First-principles data

| Crystal | System | Theory | Remark | Lower bound on log10 of the ratio of uptake rates, Ru(0001) to HfO2, at 150 °C | Upper estimate of log10 of the uptake rate on Ru(0001) relative to HfO2 at 150 °C |
|---|---|---|---|---|---|
| bare Ru(0001) versus amorphous HfO2 with 6.7 OH per nm² | initial uptake of bis(cyclopentadienyl)dimethylhafnium with no inhibitor, precursor at 10 Pa | transition-state theory on optB88-vdW//r²SCAN+rVV10 (no better than guessing on published processes) | r2SCAN+rVV10 missed its lab check on sticking probabilities; first steps on ideal surfaces, not a film's selectivity; one patch of a glass that a learned potential made; the limits are for a further step that takes 1 s or no time; this approach missed its lab check on selectivity; uptake on Ru(0001) may be too high | 0.0 | 1.5 |